Calculated properties

| formula | space group | theory | density of states within about 0.2 eV of the Fermi energy [states/eV per atom] |
|---|---|---|---|
| ScBiS (scandium bismuth sulfide) | P4/nmm, no. 129 | vdW-DF3-opt2 | 0.132 |